NpAs2 (P4/nmm), (100) surface, 5.9 Å film by PBEsol => mean distance to the nearest neighbour 2.739 Å, distance between the film's outermost nuclei 3.764 Å, shortest distance between two atoms 2.713 Å
rutile PbO2(001) surface, 3.4 Å film by MACE-MPA-0 (machine-learned potential) => surface energy 0.67 J/m²